Sr2SbAsO6 (C2/m, no. 12); PBEsol+D3 (remark: doubtful); harmonic mean of the directional hole effective masses 0.844 m0
ordered Rb2AgP0.5As0.5 (Amm2, no. 38); HLE16 (remark: doubtful); harmonic mean of the directional hole effective masses 3.473 m0
Mg6ZnHgSe6Te2 (Cm); r2SCAN+D3(BJ); harmonic mean of the directional hole effective masses 0.362 m0
NaTaBr6 (C2/m); SG4 (remark: doubtful); harmonic mean of the directional hole effective masses 2.323 m0
TeS2 (C2), sheet, 4 layers; rev-vdW-DF2; harmonic mean of the directional hole effective masses 0.351 m0
BeCd2ZnTe4 (Cm); DFT (r2SCAN); harmonic mean of the directional hole effective masses 0.308 m0
Sr4Al2Ge2AsP (Pm); DFT (r2SCAN); harmonic mean of the directional hole effective masses 0.220 m0; polycrystalline shear modulus in the Voigt-Reuss-Hill approximation 21.83 GPa; VRH Young's modulus 54.89 GPa; ΔH_mix relative to Sr2AlGeP (P21/m) and Sr2AlGeAs (P21/m) 0.495 meV/atom; Poisson's ratio (Voigt–Reuss–Hill average) 0.257; polycrystalline longitudinal sound velocity 4.239 km s⁻¹
TiZr2SiO8 (Pm, no. 6); DFT (r2SCAN); harmonic mean of the directional hole effective masses 1.533 m0